DFT results

When gaseous WH2F (name: fluorodihydridotungsten) is calculated with ωB97M-V without VV10//ωB97X-D3(BJ), the permanent dipole moment (PDM) is 1.23 D.